crystal; system; theory; remark; Fermi level above the amorphous In₂O₃ VBM at which charge states +2 and 0 have equal formation energy [eV]
interstitial O near the a-HfO₂/a-In₂O₃ interface; 1.1 Å into the amorphous In2O3 from interface 2, bonded to 2 In + 1 O at charge +2, bonded to 1 Hf + 3 In at charge -2; TASK; "one site in one model; the glass itself may hold the carrier; includes a wider rearrangement of the stack; the defect moves or rebonds away from this site; not converged with the cell's size; its depth differs with its charge; the same calculation in HSE06 missed its lab check"; 0.95